DFT results

HSE06 hybrid DFT run on Ba3N3Ru(0001) surface in P63/m, d_slab = 8.2 Å finished: work function φ = 2.46 eV
PBEsol+D4 run on AuInLa, film, in (001) orientation,, thickness t ≈ 12 Å (ordered-cell indices), Sr substitution at the outermost La sites finished: work function φ = 2.75 eV